Simulation summary

Calculations on the aqueous equilibrium [WO3(OH)]⁻ + C2H4O2 + H2O ⇌ [WO2(C2H3O2)(OH)2(H2O)]⁻ (ligand, in any protonation state: acetate) with ωB97M-V/SMD//B3LYP-D4 with no outer waters (remark: not checked against measurements, and ωB97M-V/SMD's mean absolute error on binding constants is 8.1 log units) yield a logarithmic equilibrium constant log K at 25 °C of -0.8 and a standard reaction Gibbs energy at 25 °C of 4.4 kJ mol⁻¹. With ωB97M-V/SMD//B3LYP-D4 with 12 explicit outer waters, we obtain for the solution-phase reaction HF + [HfF(OH)5]²⁻ → H2O + [HfF2(OH)4]²⁻ (solvent: water) (remark: not checked against measurements, and ωB97M-V/SMD's mean absolute error on binding constants is 1.8 log units) a logarithmic equilibrium constant log K at 25 °C of 7.9 and a standard reaction Gibbs energy at 25 °C of -44.8 kJ mol⁻¹. With r²SCAN-D4/SMD//B3LYP-D4 with no outer waters, we obtain for the reaction [Ge(C2O4)(OH)2(H2O)2] + C2H2O4 ⇌ [Ge(C2O4)2(H2O)2] + 2 H2O in aqueous solution (ligand, in any protonation state: oxalate) (remark: not checked against measurements, and ωB97M-V/SMD's mean absolute error on binding constants is 8.1 log units) a logarithmic equilibrium constant log K at 25 °C of 2.9. With r²SCAN-D4/SMD//B3LYP-D4 with 12 explicit outer waters, we obtain for the aqueous equilibrium [MoO3(OH)]⁻ + C2H4O3 ⇌ [MoO2(C2H2O3)(OH)(H2O)]⁻ (ligand, in any protonation state: glycolate) (remark: not checked against measurements, and ωB97M-V/SMD's mean absolute error on binding constants is 1.8 log units) a logarithmic equilibrium constant log K at 25 °C of 5.1. Calculations on the complexation reaction [SnF2(OH)2(H2O)2] + HF ⇌ [SnF3(OH)(H2O)2] + H2O in aqueous medium with ωB97M-V/SMD//B3LYP-D4 with 12 explicit outer waters plus a DLPNO-CCSD(T) correction found without them (remark: not checked against measurements, and ωB97M-V/SMD's mean absolute error on binding constants is 1.8 log units) yield a logarithmic equilibrium constant log K at 25 °C of 3.4. Calculations on the aqueous equilibrium [Sb(HO2)(OH)5]⁻ + H2O2 ⇌ [Sb(HO2)2(OH)4]⁻ + H2O (ligand, in any protonation state: peroxide) with r²SCAN-D4/SMD//B3LYP-D4 with 12 explicit outer waters (remark: not checked against measurements, and ωB97M-V/SMD's mean absolute error on binding constants is 1.8 log units) yield a logarithmic equilibrium constant log K at 25 °C of 1.0. Calculations on ligand exchange between [TaF(OH)5]⁻ and HF yielding [TaF2(OH)4]⁻ and H2O in aqueous solution with PBE0-D3(BJ)/SMD//B3LYP-D4 with no outer waters (remark: not checked against measurements, and ωB97M-V/SMD's mean absolute error on binding constants is 8.1 log units) yield a logarithmic equilibrium constant log K at 25 °C of 10.3. Calculations on the aqueous equilibrium [TiO(H2O)5]²⁺ + C6H8O7 ⇌ [Ti(C6H7O7)(OH)(H2O)3]²⁺ + 2 H2O (ligand, in any protonation state: citrate) with PBE0-D3(BJ)/SMD//B3LYP-D4 with 12 explicit outer waters (remark: not checked against measurements, and ωB97M-V/SMD's mean absolute error on binding constants is 1.8 log units) yield a logarithmic equilibrium constant log K at 25 °C of 2.8. Calculations on [RuO(H2O)5]²⁺ + H2O2 ⇌ [Ru(HO2)(OH)(H2O)4]²⁺ + H2O in water (ligand, in any protonation state: peroxide) with ωB97M-V/C-PCM//B3LYP-D4 with no outer waters (remark: not checked against measurements, and ωB97M-V/SMD's mean absolute error on binding constants is 8.1 log units) yield a logarithmic equilibrium constant log K at 25 °C of 2.3. Calculations on the solution-phase reaction HF + [GeF2(OH)4]²⁻ → H2O + [GeF3(OH)3]²⁻ (solvent: water) with LC-ωPBE-D3(BJ)/SMD//B3LYP-D4 with no outer waters (remark: not checked against measurements, and ωB97M-V/SMD's mean absolute error on binding constants is 8.1 log units) yield a logarithmic equilibrium constant log K at 25 °C of 10.9. With ωB97M-V/SMD//B3LYP-D4 with 12 explicit outer waters plus a DLPNO-CCSD(T) correction found without them, we obtain for [TiO(H2O)5]²⁺ + C2H2O4 ⇌ [TiO(C2H2O4)(H2O)4]²⁺ + H2O in water (ligand, in any protonation state: oxalate) (remark: not checked against measurements, and ωB97M-V/SMD's mean absolute error on binding constants is 1.8 log units; a structure keeps a stray imaginary mode) a logarithmic equilibrium constant log K at 25 °C of 0.8. Calculations on the aqueous ligand substitution [Ge(OH)4] + H⁺ + Cl⁻ → [GeCl(OH)3] + H2O with r²SCAN-D4/SMD//B3LYP-D4 with 12 explicit outer waters (remark: not checked against measurements, and ωB97M-V/SMD's mean absolute error on binding constants is 1.8 log units) yield a logarithmic equilibrium constant log K at 25 °C of -4.1. Calculations on the aqueous equilibrium [WO3(OH)]⁻ + HF + H2O ⇌ [WO2F(OH)2(H2O)]⁻ with ωB97M-V/SMD//B3LYP-D4 with no outer waters (remark: not checked against measurements, and ωB97M-V/SMD's mean absolute error on binding constants is 8.1 log units) yield a logarithmic equilibrium constant log K at 25 °C of 5.6 and a standard reaction Gibbs energy at 25 °C of -32.1 kJ mol⁻¹. With ωB97M-V/C-PCM//B3LYP-D4 with no outer waters, we obtain for ligand exchange between [SiO(OH)3]⁻ and C6H8O7 yielding [Si(C6H6O7)(OH)3]⁻ and H2O in aqueous solution (ligand, in any protonation state: citrate) (remark: not checked against measurements, and ωB97M-V/SMD's mean absolute error on binding constants is 8.1 log units) a logarithmic equilibrium constant log K at 25 °C of 13.5. Calculations on the aqueous equilibrium [MoO4]²⁻ + C6H6O ⇌ [MoO3(C6H5O)(OH)]²⁻ (ligand, in any protonation state: phenolate) with r²SCAN-D4/SMD//B3LYP-D4 with 12 explicit outer waters (remark: not checked against measurements, and ωB97M-V/SMD's mean absolute error on binding constants is 1.8 log units) yield a logarithmic equilibrium constant log K at 25 °C of -9.5. With r²SCAN-D4/SMD//B3LYP-D4 with no outer waters and a literature proton hydration energy, we obtain for the aqueous equilibrium [TaO(OH)3(H2O)2] + Cl⁻ + H⁺ ⇌ [TaCl(OH)4(H2O)] + H2O (remark: not checked against measurements, and ωB97M-V/SMD's mean absolute error on binding constants is 8.1 log units) a logarithmic equilibrium constant log K at 25 °C of 9.4. Calculations on the complexation reaction [RuO2F2(H2O)2] + HF ⇌ [RuOF3(OH)(H2O)] + H2O in aqueous medium with ωB97M-V/SMD//B3LYP-D4 with 12 explicit outer waters (remark: not checked against measurements, and ωB97M-V/SMD's mean absolute error on binding constants is 1.8 log units; a closed shell was kept, though an open one is lower) yield a logarithmic equilibrium constant log K at 25 °C of -12.0 and a standard reaction Gibbs energy at 25 °C of 68.4 kJ mol⁻¹. Calculations on the reaction [Zr(O2)(OH)2(H2O)2] + H2O2 ⇌ [Zr(O2)2(H2O)4] in aqueous solution (ligand, in any protonation state: peroxide) with r²SCAN-D4/SMD//B3LYP-D4 with no outer waters (remark: not checked against measurements, and ωB97M-V/SMD's mean absolute error on binding constants is 8.1 log units) yield a logarithmic equilibrium constant log K at 25 °C of 2.4. Calculations on the aqueous-phase conversion of [Ge(OH)6]²⁻ to [Ge(C2O4)(OH)4]²⁻ with uptake of one C2H2O4 and release of 2 H2O (ligand, in any protonation state: oxalate) with DLPNO-CCSD(T)/CBS//B3LYP-D4 plus ωB97M-V/SMD solvation with no outer waters (remark: not checked against measurements, and ωB97M-V/SMD's mean absolute error on binding constants is 8.1 log units) yield a logarithmic equilibrium constant log K at 25 °C of 27.1. With PBE0-D3(BJ)/SMD//B3LYP-D4 with 12 explicit outer waters, we obtain for the reaction [SbCl2(OH)2]⁻ + Cl⁻ + H⁺ ⇌ [SbCl3(OH)]⁻ + H2O in aqueous solution (remark: not checked against measurements, and ωB97M-V/SMD's mean absolute error on binding constants is 1.8 log units) a logarithmic equilibrium constant log K at 25 °C of 1.6. Calculations on the complexation reaction [MoOF4(H2O)] + HF ⇌ [MoOF4(HF)] + H2O in aqueous medium with PBE0-D3(BJ)/SMD//B3LYP-D4 with no outer waters (remark: not checked against measurements, and ωB97M-V/SMD's mean absolute error on binding constants is 8.1 log units) yield a logarithmic equilibrium constant log K at 25 °C of -6.5. With ωB97M-V/C-PCM//B3LYP-D4 with no outer waters, we obtain for the aqueous equilibrium [B(OH)4]⁻ + C4H6O6 ⇌ [B(C4H4O6)(OH)2]⁻ + 2 H2O (ligand, in any protonation state: L-tartrate) (remark: not checked against measurements, and ωB97M-V/SMD's mean absolute error on binding constants is 8.1 log units) a logarithmic equilibrium constant log K at 25 °C of 14.3. Calculations on the complexation reaction [Sb(OH)3] + C6H6O2 ⇌ [Sb(C6H4O2)(OH)(H2O)] + H2O in aqueous medium (ligand, in any protonation state: catecholate) with PBE0-D3(BJ)/SMD//B3LYP-D4 with no outer waters (remark: not checked against measurements, and ωB97M-V/SMD's mean absolute error on binding constants is 8.1 log units) yield a logarithmic equilibrium constant log K at 25 °C of 1.4. With PBE0-D3(BJ)/SMD//B3LYP-D4 with no outer waters, we obtain for the aqueous equilibrium [TiOF2(OH)2]²⁻ + HF ⇌ [TiOF3(OH)]²⁻ + H2O (remark: not checked against measurements, and ωB97M-V/SMD's mean absolute error on binding constants is 8.1 log units) a logarithmic equilibrium constant log K at 25 °C of 12.1.